Computed values

LuCuO2 in R-3m, temperature: 300 by DFT (r2SCAN) => lattice thermal conductivity in its best direction at 300 K by the Boltzmann equation in r2SCAN 22.73 W/(m K), mean lattice thermal conductivity with one isotope of each element at 300 K by the Boltzmann equation in r2SCAN 20.69 W/(m K), share of the heat-carrying phonons' scattering that is by four-phonon collisions at 300 K by the Boltzmann equation in r2SCAN 14.1 %, free path beyond which half of the heat is carried at 300 K by the Boltzmann equation in r2SCAN 169.3 nm, lattice thermal conductivity along a at 300 K by the Boltzmann equation in r2SCAN 19.37 W/(m K), lattice thermal conductivity along b at 300 K by the Boltzmann equation in r2SCAN 19.37 W/(m K)